{"formula": "SiF3-SiH3 + CH3CO3H reaction (aqueous Si-Si oxidation, cluster model of Si)", "case": "3 further explicit waters, etchant at 1 mol/L, multistep oxidation", "xc": "r2SCAN-D4/SMD//B3LYP-D4", "remark": "this method missed its lab check", "Gibbs free energy of the reactant complex relative to the separated reactants at 25 °C [kJ mol⁻¹]": 25.3, "activation free energy ΔG‡ from the isolated reactants to TS1 at 25 °C (H transfer with formation of the Si-O bond) [kJ mol⁻¹]": 27.9, "G_rel of the intermediate (adduct, 25 °C, separated reactants as reference) [kJ mol⁻¹]": 11.8, "ΔG(TS2) vs. separated reactants (Si–O formation, Si–Si and O–O scission, H transfer, 25 °C) [kJ mol⁻¹]": 3.5, "G(product complex) − G(separated reactants) at 25 °C [kJ mol⁻¹]": -512.3}
{"formula": "the aqueous cleavage of the Si-N bond of Si(OH)2F-NHSiH3 (a cluster model of silicon nitride) by water (helped by H3PO4)", "case": "3 further explicit waters, etchant at 1 mol/L, associative path", "xc": "LC-ωPBE-D3(BJ)/SMD//B3LYP-D4", "remark": "this method missed its lab check", "Gibbs free energy of the reactant complex relative to the separated reactants at 25 °C [kJ mol⁻¹]": 27.1, "free energy of the Si–O bond-forming transition state TS1 relative to the isolated reactants at 25 °C [kJ mol⁻¹]": 38.9, "relative Gibbs energy of intermediate 1 (adduct, 25 °C, separated reactants = 0) [kJ mol⁻¹]": 36.9, "Gibbs energy ΔG of transition state 2 (transfer of hydrogen) relative to the infinitely separated reactants at 25 °C [kJ mol⁻¹]": 37.5, "ΔG of the second intermediate vs. separated reactants (adduct, 25 °C) [kJ mol⁻¹]": 32.3, "relative free energy ΔG of the adduct INT3 at 25 °C with the separated reactants as reference [kJ mol⁻¹]": 3.8}
{"formula": "the aqueous cleavage of the Si-H bond of Si(OSiH3)2(SiH3)-H (a cluster model of silicon's native oxide) by OH⁻", "case": "3 further explicit waters, etchant at 1 mol/L, associative path", "xc": "r2SCAN-D4/SMD//B3LYP-D4", "remark": "this method missed its lab check", "Gibbs free energy of the reactant complex relative to the separated reactants at 25 °C [kJ mol⁻¹]": 34.3, "activation free energy ΔG‡ from the isolated reactants to TS1 at 25 °C (H transfer with formation of the Si-O bond) [kJ mol⁻¹]": 32.2, "G_rel of the intermediate (adduct, 25 °C, separated reactants as reference) [kJ mol⁻¹]": -4.0, "Gibbs free energy of TS2 (Si–H cleavage and 2 H transfers) relative to the separated reactants at 25 °C [kJ mol⁻¹]": 18.8, "G(product complex) − G(separated reactants) at 25 °C [kJ mol⁻¹]": -114.7}
{"formula": "aqueous cleavage of the Si-Si bond of Si(SiH3)(PH2)(OH)-SiH3 (a cluster model of silicon with phosphorus) by water", "case": "3 further explicit waters, in pure water, associative path", "xc": "LC-ωPBE-D3(BJ)/SMD//B3LYP-D4", "remark": "this method missed its lab check", "Gibbs free energy of the reactant complex relative to the separated reactants at 25 °C [kJ mol⁻¹]": 13.8, "G_rel of the intermediate (adduct, 25 °C, separated reactants as reference) [kJ mol⁻¹]": 100.3, "second transition-state free energy at 25 °C for silicon–silicon bond cleavage with 2 hydrogen transfers, referenced to infinitely separated reactants [kJ mol⁻¹]": 121.5, "G(product complex) − G(separated reactants) at 25 °C [kJ mol⁻¹]": -68.4}
{"formula": "aqueous-phase scission of the gallium–oxygen bond in Ga(OH)2(H2O)-OGa(OH)2(H2O) (a molecular model for Ga2O3) by the OH⁻ ion", "case": "3 further explicit waters, etchant at 1 mol/L, hydrolysis", "xc": "ωB97M-V/C-PCM//B3LYP-D4", "remark": "this method missed its lab check; includes the metal's uptake of water; the metal may hold too few waters; forms with a further bridge, which can be much lower, were left out", "Gibbs free energy of the reactant complex relative to the separated reactants at 25 °C [kJ mol⁻¹]": -77.6, "activation free energy ΔG‡ for breaking the Ga-O bond at 25 °C (referenced to infinitely separated reactants) [kJ mol⁻¹]": -52.2, "G(product complex) − G(separated reactants) at 25 °C [kJ mol⁻¹]": -57.9}
{"formula": "the aqueous cleavage of the Ge-Ge bond of GeH(GeH3)(OH)-GeH3 (a cluster model of germanium) by water", "case": "3 further explicit waters, in pure water, direct path with no adduct", "xc": "LC-ωPBE-D3(BJ)/SMD//B3LYP-D4", "remark": "this method missed its lab check", "Gibbs free energy of the reactant complex relative to the separated reactants at 25 °C [kJ mol⁻¹]": 10.8, "free energy of TS1 (forming Ge-O, breaking Ge-Ge) relative to isolated reactants at 25 °C [kJ mol⁻¹]": 156.0, "relative free energy of the post-cleavage intermediate carrying a new group on its center (25 °C, sum of isolated reactants set to zero) [kJ mol⁻¹]": 140.1, "G(product complex) − G(separated reactants) at 25 °C [kJ mol⁻¹]": 10.7}
{"formula": "the aqueous oxidation of the Ge-H bond of GeH(GeH3)2-H (a cluster model of germanium) by H2O2", "case": "4 further explicit waters, etchant at 1 mol/L, one-step oxidation", "xc": "r2SCAN-D4/SMD//B3LYP-D4", "remark": "this method missed its lab check", "Gibbs free energy of the reactant complex relative to the separated reactants at 25 °C [kJ mol⁻¹]": 27.0, "Gibbs energy of activation Δ‡G from separate reactants (T = 25 °C, making Ge–O and H–O, breaking Ge–H and O–O, transferring 3 H) [kJ mol⁻¹]": 88.4, "G(product complex) − G(separated reactants) at 25 °C [kJ mol⁻¹]": -335.1}
{"formula": "aqueous-phase Hf–O bond breaking by the OH⁻ anion in hafnium silicate modeled by the Hf(OH)3-OSi(OH)3 cluster", "case": "3 further explicit waters, etchant at 1 mol/L, hydrolysis", "xc": "LC-ωPBE-D3(BJ)/SMD//B3LYP-D4", "remark": "this method missed its lab check; includes the metal's uptake of water; the metal may hold too few waters; forms with a further bridge, which can be much lower, were left out", "Gibbs free energy of the reactant complex relative to the separated reactants at 25 °C [kJ mol⁻¹]": -78.0, "activation free energy ΔG‡ for breaking the Hf-O bond at 25 °C (referenced to infinitely separated reactants) [kJ mol⁻¹]": -25.4, "G(product complex) − G(separated reactants) at 25 °C [kJ mol⁻¹]": -61.4}
{"formula": "Si–O bond cleavage in SiF3-OGe(OH)3 (a cluster model of SiGe oxide) by aqueous OH⁻", "case": "3 further explicit waters, etchant at 1 mol/L, associative path", "xc": "ωB97M-V/SMD//B3LYP-D4", "remark": "this method missed its lab check", "Gibbs free energy of the reactant complex relative to the separated reactants at 25 °C [kJ mol⁻¹]": -20.4, "activation free energy ΔG‡ from the isolated reactants to TS1 at 25 °C (H transfer with formation of the Si-O bond) [kJ mol⁻¹]": -8.3, "relative Gibbs energy of intermediate 1 (adduct, 25 °C, separated reactants = 0) [kJ mol⁻¹]": -88.4, "Gibbs free energy of TS2 (Si–O bond formation) relative to the separated reactants at 25 °C [kJ mol⁻¹]": -53.5, "ΔG of the second intermediate vs. separated reactants (adduct, 25 °C) [kJ mol⁻¹]": -54.0, "Gibbs energy ΔG of transition state 3 (involving 3 hydrogen transfers) at 25 °C referenced to the reactants at infinite separation [kJ mol⁻¹]": -25.6}
{"formula": "the aqueous cleavage of the Ge-Si bond of Ge(SiH3)(OH)2-SiH3 (a cluster model of SiGe) by water (helped by H3PO4)", "case": "3 further explicit waters, etchant at 1 mol/L, direct path with no adduct", "xc": "LC-ωPBE-D3(BJ)/SMD//B3LYP-D4", "remark": "this method missed its lab check", "Gibbs free energy of the reactant complex relative to the separated reactants at 25 °C [kJ mol⁻¹]": 7.8, "ΔG‡(TS1) from separated reactants for Ge–O formation, Ge–Si cleavage and H transfer at 25 °C [kJ mol⁻¹]": 184.5, "relative free energy of the post-cleavage intermediate carrying a new group on its center (25 °C, sum of isolated reactants set to zero) [kJ mol⁻¹]": 172.7, "Gibbs energy ΔG of transition state 2 (transfer of hydrogen) relative to the infinitely separated reactants at 25 °C [kJ mol⁻¹]": 182.4, "G(product complex) − G(separated reactants) at 25 °C [kJ mol⁻¹]": 0.2}
{"formula": "Si–Si bond rupture in aqueous medium with HF2⁻ as the etching species (silicon represented by the cluster SiF3–SiH3)", "case": "3 further explicit waters, etchant at 1 mol/L, associative path", "xc": "r2SCAN-D4/SMD//B3LYP-D4", "remark": "this method missed its lab check", "Gibbs free energy of the reactant complex relative to the separated reactants at 25 °C [kJ mol⁻¹]": 14.6, "relative Gibbs energy of intermediate 1 (adduct, 25 °C, separated reactants = 0) [kJ mol⁻¹]": -19.0, "Gibbs free energy ΔG at 25 °C of the second transition state, in which the Si–F bond forms and hydrogen is transferred, referenced to infinitely separated reactants [kJ mol⁻¹]": -2.6, "ΔG of the second intermediate vs. separated reactants (adduct, 25 °C) [kJ mol⁻¹]": -14.9, "Gibbs energy of the third transition state relative to the separated reactants (Si-Si breaks and H transfer, 25 °C) [kJ/mol]": 33.2, "G(product complex) − G(separated reactants) at 25 °C [kJ mol⁻¹]": -155.3}
{"formula": "H3O⁺-assisted cleavage of the Si–O bond by HF in water for the Si(OSiH3)(OH)2-OSiH3 cluster model of SiO2", "case": "3 further explicit waters, etchant at 1 mol/L, its parts already together, associative path", "xc": "ωB97M-V/SMD//B3LYP-D4", "remark": "this method missed its lab check", "Gibbs free energy of the reactant complex relative to the separated reactants at 25 °C [kJ mol⁻¹]": 33.3, "ΔG‡(TS1) relative to separated reactants (Si–F formation + 3 H transfers, 25 °C) [kJ mol⁻¹]": 67.7, "relative Gibbs energy of intermediate 1 (adduct, 25 °C, separated reactants = 0) [kJ mol⁻¹]": 19.2, "Gibbs energy ΔG of transition state 2 (transfer of hydrogen) relative to the infinitely separated reactants at 25 °C [kJ mol⁻¹]": 53.8, "ΔG of the second intermediate vs. separated reactants (adduct, 25 °C) [kJ mol⁻¹]": 45.9, "Gibbs free energy of TS3 (H transfer) relative to the separated reactants at 25 °C [kJ mol⁻¹]": 48.4}